Simulation summary

KZrS2F (P21/m, #11) by HSE -> calculated least direct gap 2.59 eV, calculated band gap with spin-orbit coupling 2.57 eV